We ran rev-vdW-DF2 on the surface reaction ZrBr₄* + SiH₃* → ZrBr₃* + SiH₃Br* on the Si-terminated ZrSi₂(021) surface (axes c < a < b) (remark: the saddle is only one stage's, and another may be higher; a lower path, on which other bonds change too, may exist; the barrier may be too low, as DFT didn't follow the whole path; DFT didn't follow the whole path) and found that its Zr–Br distance in the transition state, breaking bond is 4.01 Å, its d(Br–Si) at the transition state for the incipient bond is 2.25 Å, its magnitude of the TS imaginary frequency with the slab atoms held fixed is 21 cm-1, its net charge on the adsorbate at the saddle point (Bader partitioning) is -0.09 e and its ZPE correction to the forward barrier is 0.00 eV.